Computed values

According to HSE06, tetragonal AgInMg2Te4 (I-42m, no. 121) has a CBM effective mass of 0.16 mₑ.